First-principles data

Formula	Space group	System	Theory	Result
Cs2NaIrF6	Fm-3m, #225	-	DFT-r2SCAN	density ρ 5.90 g/cm³; energy relative to the most stable decomposition products -16 meV/atom; cohesive energy 4.03 eV per atom
HfTiMoC3	P-3m1, #164	-	DFT-r2SCAN	mean atomic volume 10.9 Å^3/atom
KCuHgSiTe4	P31	temperature: 300	Boltzmann equation in PET-MAD, on a structure that the potential relaxed and DFT didn't	isotropic average of the lattice thermal conductivity κ_l at 300 K from MLP-based BTE calculations 0.31 W/(m K); largest eigenvalue of the κ_l tensor at 300 K (MLIP + BTE) 0.31 W/(m K); lowest directional lattice thermal conductivity at 300 K from the Boltzmann transport equation with a machine-learning interatomic potential 0.30 W/(m K); lattice thermal conductivity anisotropy ratio κ_max/κ_min at 300 K (BTE, machine-learned potential) 1.01; mean lattice contribution to the thermal conductivity at 300 K with all elements monoisotopic (Boltzmann equation, machine-learnt potential) 0.31 W/(m K); mean relative phonon linewidth at 300 K (BTE, machine-learning potential) 7.33 %
Cu2CdSiS4	Pmc2_1, #26	-	r²SCAN's bands fitted to HSE06's (with spin-orbit coupling)	signed HSE06+SOC energy gap of the underlying bands (negative = overlap) 2.32 eV